- CrNb4TaN6 (P3m1, #156): GGA-PBEsol electronic density of states near the Fermi level (within about 0.4 eV) 0.303 states/eV per atom
- Ba2FeNbO6 (P4/mmm), spins alternating (110) planes: GGA-PBE electronic density of states near the Fermi level (within about 0.4 eV) 0.108 states/eV per atom, highest spin magnetic moment among all atomic sites 3.761 μ_B, ΔE relative to the FM-initialized calculation -83.28 meV per Fe atom